Calculated properties

* one Ir atom on free-standing graphene with a hexavacancy (one ring removed), relaxed adsorption geometry: r²SCAN+rVV10 (remark: the spin state depends on the k-mesh) local magnetic moment on the Ir atom from Hirshfeld partitioning 0.41 Bohr magnetons, total spin moment of the cell 1 Bohr magnetons